Simulation summary

Formula; Space group; Theory; Result; measured
cuprous sulfide; P21; r2SCAN; "theoretical density 5.92 g/cm^3; E_hull (compound itself excluded from the hull) 45 meV/atom; E_coh 3.75 eV per atom"; "Cu2S (chalcocite, P21/c): density = 5.789 g/cm³ (X-ray density); Cu2S (phase not stated): cohesive energy = 3.55 eV per atom (heats of formation)"
K2Li3Ba2Al3As6; P-4m2; r2SCAN+rVV10; "theoretical density 4.07 g/cm^3; E_hull (compound itself excluded from the hull) 26 meV/atom; E_coh 3.49 eV per atom"; -
Nd2Si2O7; P41212; r2SCAN; "theoretical density 5.18 g/cm^3; E_hull (compound itself excluded from the hull) 46 meV/atom"; Nd2Si2O7 (P41): density = 5382 kg/m³ (293 K)
NaTl4In5Se10; R-3m; r2SCAN+rVV10; "theoretical density 7.01 g/cm^3; E_hull (compound itself excluded from the hull) 13 meV/atom; E_coh 3.25 eV per atom"; -
Li2ZnGeS4; Pmn21; r2SCAN; "theoretical density 2.92 g/cm^3; E_hull (compound itself excluded from the hull) 9 meV/atom; E_coh 3.57 eV per atom"; Li2ZnGeS4 (α, orthorhombic): density = 2.922 g/cm³ (X-ray density)
Pt2Hf8N7; R3m; r2SCAN; "theoretical density 14.67 g/cm^3; E_hull (compound itself excluded from the hull) 106 meV/atom; E_coh 7.32 eV per atom; density of states at the Fermi level 0.28 per eV per atom"; -
NbRh; P4/mmm; r2SCAN; "theoretical density 10.40 g/cm^3; E_hull (compound itself excluded from the hull) 0 meV/atom; E_coh 6.39 eV per atom; density of states at the Fermi level 0.79 per eV per atom"; -
Ti7Sn16SeO48; Cmmm; HSE06; theoretical density 6.18 g/cm^3; -